DFT results

## Mg-Pb compound MgPb (space group Pmma, No. 51)
GGA-PBEsol results
longest Mg bond length in the first coordination shell: 3.799 Å

## AlAgC2O6 (space group R-3, No. 148)
BLYP results
remark: doubtful
directionally averaged hole effective mass (harmonic mean): 3.140 m_e